Formula  Symmetry  System  Functional  Remark  IP [eV]
HfTiO4  Pmn21  (100) surface, 3.9 Å film  GGA-PBEsol  -  7.62
B1 Ge1 Li1 O4(1 0 0) surface  I-4  4.5-Å-thick slab  GGA-PBEsol  -  7.20
cesium sodium indium chloride(1 1 0) surface  Fm-3m  7.4-Å-thick slab  GGA-PBEsol  -  6.86
Pb2 S1 Te1(11-20) surface  R-3m  8.7-Å-thick slab  WC  -  4.63
Sn2Ge2S4TeSe3  -  sheet  HSE  doubtful  5.83
orthorhombic ZnSiN2  Pna21  (100) surface, 10.5 Å film  GGA-PBEsol  -  5.61
yttrium niobate(1 0 0) surface  P21  10.2-Å-thick slab  GGA-PBEsol  -  6.83
Ge1 Se1 Sn2 Te2(11-20) surface  P3m1  6.4-Å-thick slab  DFT-LDA  -  4.75